- Al2O4V(110) (P4122, tetragonal): r2SCAN (remark: on (110), C next to V, H to Al) energy of dissociatively adsorbed CH4 with adjacent fragments, using the r²SCAN functional -1.23 eV